DFT results

crystal & system & functional & remark & electronic energy change of the reaction, ΔE [eV] & reaction Gibbs energy at 200 °C with all gaseous species at partial pressures of 1 bar [eV] & reaction Gibbs energy at 300 °C with all gaseous species at partial pressures of 1 bar [eV] & reaction Gibbs energy at 400 °C with all gaseous species at partial pressures of 1 bar [eV] \\
\hline
reaction [RuF5]2(g) + 11 SiH2I2(g) → Ru2Si3(s) + 5/2 SiF4(g) + 11/2 SiI4(g) + 11 H2(g) & - & RPBE//rev-vdW-DF2 & this method missed its lab check, putting depositions too far uphill & -20.92 & -23.79 & -24.31 & -24.86 \\
reaction Ir(C2H4)2Cp(g) + 18 HCOOH(g) → Ir(s) + 27 CO(g) + 31/2 H2(g) + 9 H2O(g) & - & RPBE//rev-vdW-DF2 & this method missed its lab check, putting depositions too far uphill & 23.26 & -3.23 & -7.79 & -12.36 \\
reaction Ti(N(CH3)2)4(g) + Al(C2H5)3(g) → TiAl(s) + 2 HN(CH3)2(g) + 2 CH3NCH2(g) + 3 C2H4(g) + 3/2 H2(g) & - & RPBE//rev-vdW-DF2 & this method missed its lab check, putting depositions too far uphill & 4.81 & 0.00 & -0.88 & -1.75 \\
reaction Ir(EtCp)(cod)(g) + Al(CH3CH(CH2)CH3)3(g) → IrAl(s) + cyclo[C(CCH2)CHCHCHCH](g) + 1/2 CH2CHCCH(g) + 6 CH3CCH(g) + 8 H2(g) & cod: 1,5-cyclooctadiene & RPBE//rev-vdW-DF2 & this method missed its lab check, putting depositions too far uphill & 15.03 & 2.82 & 0.75 & -1.34 \\
reaction RuOF4(g) + 2 H2O(g) → Ru(s) + 3/2 O2(g) + 4 HF(g) & - & RPBE//rev-vdW-DF2 & this method missed its lab check, putting depositions too far uphill & 2.49 & 0.77 & 0.44 & 0.10 \\
reaction TiBr4(g) + Si2Cl6(g) + 5 H2(g) → TiSi2(s) + 4 HBr(g) + 6 HCl(g) & - & optB88-vdW//rev-vdW-DF2 & this method missed its lab check, putting depositions too far uphill & 8.38 & 6.17 & 5.73 & 5.29 \\
the reaction NbCl5(g) + 9/2 SiH3CH3(g) → NbSi2(s) + 5/2 SiCl2(g) + 27/4 H2(g) + 9/2 CH3(g) & - & RPBE//rev-vdW-DF2 & this method missed its lab check, putting depositions too far uphill & 10.71 & 4.77 & 3.70 & 2.63 \\
reaction Cu(P(CH3)3)(acac)(g) + 3/2 [AlCl3]2(g) + 7/2 H2(g) → CuAl2(s) + Al(acac)Cl2(g) + P(CH3)3(g) + 7 HCl(g) & acac: acetylacetonate & r2SCAN+rVV10//rev-vdW-DF2 & this method missed its lab check, putting depositions too far uphill & 6.22 & 4.10 & 3.68 & 3.26 \\
reaction 2 Co(EtCp)2(g) + 9 Al(CH3)3(g) + 47/2 H2(g) → Co2Al9(s) + 14 C2H4(g) + 27 CH4(g) & - & rev-vdW-DF2 & this method missed its lab check, putting depositions too far uphill & -17.88 & -17.80 & -18.47 & -19.00 \\
the reaction RhH(CO)4(g) → Rh(s) + 4 CO(g) + 1/2 H2(g) & - & RPBE//rev-vdW-DF2 & this method missed its lab check, putting depositions too far uphill & 2.20 & -0.20 & -0.65 & -1.10 \\
overall reaction Mo(C$_6$H$_6$)$_2$(g) + 6 HCHO(g) → Mo(s) + 6 C$_2$H$_2$(g) + 6 CO(g) + 6 H$_2$(g) & - & rev-vdW-DF2 & this method missed its lab check, putting depositions too far uphill & 15.29 & 5.89 & 4.25 & 2.59 \\
reaction NiCp(NO)(g) + 2 SiH3CH3(g) → NiSi2(s) + 1/3 CpH(g) + 2/3 C2H2(g) + HCN(g) + CO(g) + 10/3 H2(g) + 2 CH3(g) & - & optB88-vdW//rev-vdW-DF2 & this method missed its lab check, putting depositions too far uphill & 4.77 & 0.72 & 0.00 & -0.74 \\
reaction RuH2(PF3)4(g) + 3 [AlH(CH3)2]2(g) → RuAl6(s) + 4 PF3(g) + 4 H2(g) + 12 CH3(g) & - & r2SCAN+rVV10//rev-vdW-DF2 & this method missed its lab check, putting depositions too far uphill & 22.45 & 10.44 & 8.26 & 6.10 \\
the reaction 4 IrCl(CO)3(g) + 14 SiH3Cl(g) → Ir4Si5(s) + 9 SiCl2(g) + 12 CO(g) + 21 H2(g) & - & optB88-vdW//rev-vdW-DF2 & this method missed its lab check, putting depositions too far uphill & 10.44 & -5.49 & -8.44 & -11.40 \\
reaction 27/4 RhSi(s) + [RhCl3]2(g) → 7/4 Rh5Si3(s) + 3/2 SiCl4(g) & - & optB88-vdW//rev-vdW-DF2 & this method missed its lab check, putting depositions too far uphill & -7.13 & -7.37 & -7.42 & -7.46 \\
reaction Co(iPr-amd)2(g) + AlH3(N(CH3)3)(g) → CoAl(s) + 2 CH3CN(g) + 6 C2H4(g) + 3 HCN(g) + 13/2 H2(g) & iPr-amd: N,N'-diisopropylacetamidinate & rev-vdW-DF2 & this method missed its lab check, putting depositions too far uphill & 11.49 & -1.55 & -3.84 & -6.14 \\